Calculations on gas-phase negative ion formation via e⁻ + ClCN → CN⁻ + Cl (parent molecule: cyanogen chloride) with ωB97M-V//ωB97X-D3(BJ) (remark: not checked against measurements) yield a thermochemical threshold energy at 0 K of 0.45 eV.

With rev-vdW-DF2//r2SCAN+rVV10, we obtain for the removal of one surface atom as CF2(g) on F-adsorbed diamond(100) (θ = 7.9 F/nm², clean starting surface: 2×1, symmetric dimers) (surface area of 1.01 nm² per cell) (remark: not checked against measurements; an upper bound; r2SCAN+rVV10's magnetism here may be an artefact) a removal energy (at the easiest site found, with any ligands taken from the surface) of 8.20 eV.

Calculations on the point defect Co_B in cubic BP (μi = μi(pure element) for every species) with rev-vdW-DF2 with HSE06 band edges (remark: not checked against measurements) yield a formation energy with Fermi level in mid gap of 2.65 eV and a most stable charge with Fermi level in mid gap of 0.00 e.

With DFT-HSE06, we obtain for the point defect Si_Hf in ZrHfO₄ (P1̄) (ordered alloy, chemical potentials referenced to the elemental phases) (remark: a hybrid suits this metal reservoir poorly; not checked against measurements) a formation energy with Fermi level at valence band top (charge -2) of 14.37 eV.

Calculations on CH₃CHCHC_ads on iridium (111) with rev-vdW-DF2 (remark: this method missed its lab check) yield a formation energy (against CH4(g) and H2(g)) of 2.77 eV.

With HSE06 + a hydrogenic model with r2SCAN's band mass, we obtain for the point defect Co_C in 3C-SiC (F4̄3m) (remark: less sure for a partly filled d or f shell; this method missed its lab check) a transition level above valence band (+1/0) of 2.19 eV and a transition level below conduction band (+1/0) of 0.04 eV.

Calculations on the reaction BuSH → SBu* + H* (by S-H scission, opening one of the surface's Si-O bonds; BuSH = butanethiol) on a-SiO₂ surface covered with fluorine at 4.1 atoms/nm² (1.45 nm² supercell, gas pressure 10 Pa) with transition-state theory on HSE06-D3(BJ)//r2SCAN+rVV10 (remark: r2SCAN+rVV10 missed its lab check on sticking probabilities; an unconfirmed saddle; one patch of a glass that a learned potential made; the slab has a lower form; with estimated vibrations) yield a Arrhenius activation energy of the reaction from the adsorbed state (250 °C) of 1.67 eV, a log10 of the rate constant of the reaction from the adsorbed state in s⁻¹ (250 °C) of -3.7, a log10 of the reverse rate constant in s⁻¹ (250 °C) of 0.7 and a log10 of the forward rate per site in s⁻¹, ignoring the reverse reaction (250 °C) of -10.5.

Calculations on perovskite SrTiO₃ with 1 Zn substituting for Ti and 1 O vacancy per 8 formula units (most favorable arrangement found, cell and ions relaxed, space group P1, referred to pseudo-cubic axes a ≤ b ≤ c) with r2SCAN+rVV10 (remark: not checked against measurements; its symmetry isn't settled; omits the quantum motion that keeps real SrTiO3 non-polar; includes local shifts around the defects) yield a mean polar displacement of Ti along a of 0.024 Å, a mean polar displacement of Ti along b of 0.022 Å and a mean polar displacement of Ti along c of 0.001 Å.